{"compound": "alpha-quartz SiO2", "space_group": "P3221", "system": "Zr on Si's site next to a vacancy of O, charge 0", "method": "DFT-r2SCAN", "remark": "the vacancy's electrons may be shared out unevenly", "Bader charge of Si (one atom 2.1 Å from the defect's centre) [e]": 1.99, "Bader charge of O (one atom 2.2 Å from the defect's centre) [e]": -1.43, "Bader charge of O (mean over 2 atoms 2.3 Å from the defect's centre) [e]": -1.43, "Bader charge of O (one atom 3.0 Å from the defect's centre) [e]": -1.62, "Bader charge of O (one atom 3.2 Å from the defect's centre) [e]": -1.63, "Bader charge of O (mean over 2 atoms 3.3 Å from the defect's centre) [e]": -1.62}